First-principles data

single H atom trapped in an O vacancy in amorphous InGaZnO₄, cooled at 3 K/ps, charge -1, H coordinated by 2 Zn (1.66 Å, 1.76 Å), nearest-neighbour O of H at 2.66 Å by DFT (r2SCAN) (remark: a learned potential made the glass; this method's wavenumbers just missed their lab check) => highest harmonic wavenumber of H 1442 cm-1, Bader charge of H -0.45 e